Crystal  Space group  System  Theory  Remark  Result
Pb4Sn4Se5STe2  Fmm2  -  PBEsol  -  volume per atom 28.2 Å³/atom
(100) orthorhombic Br2CuLi4N surface  Immm, #71  3.6 Å thick film  PBEsol  -  theoretical VBM–CBM gap 1.61 eV
monoclinic FeScSi2Zr  C2/m, #12  -  MS0  -  DOS near EF (about ±0.4 eV) 0.586 states/eV per atom
triclinic Ag8InTe6  P1, #1  closely spaced impurity pair  HISS  doubtful: it includes the strain energy of another functional's geometry  pair interaction energy (negative = attractive) -0.540 eV
tetragonal Ga2LaZr2  I4/mmm, #139  La_{i}^× defect, supercell of 25 atoms  HSEsol  -  DOS near EF (about ±0.4 eV) 0.730 states/eV per atom
rhombohedral ZrTe2 (zirconium(IV) telluride)  R-3m, #166  two-dimensional (2D) nanosheet, 1 ML  r²SCAN+D3(BJ)  -  DOS near EF (about ±0.2 eV) 0.252 states/eV per atom
trigonal PtBi2 (platinum dibismuthide)  P-3m1, #164  -  PBEsol  -  DOS near EF (about ±0.4 eV) 0.567 states/eV per atom
(010) monoclinic N2STe2Y4 surface  C2/m, #12  7.9 Å thick film  r²SCAN  -  ionization potential (IP) 4.46 eV
(110) tetragonal Ta3W5 surface  P4/mmm, #123  11.3 Å thick film  EAM (force field)  -  specific surface energy 2.28 J/m^2
monoclinic BaPd8Pt4  C2/m, #12  Pt_{Pd}^× defect (14-fold site), 26-site supercell, all Δμ = 0 relative to the elemental phases  PET-OMat-S (machine-learned potential)  -  formation energy E_f 0.15 eV
monoclinic Au3Ca2Pd2  C2/m, #12  -  r²SCAN+SOC  -  DOS near EF (about ±0.2 eV) 0.330 states/eV per atom
(110) cubic CuLaMgZn surface  F-43m, #216  12.2 Å thick film  MS-PBEl  -  theoretical VBM–CBM gap 0.00 eV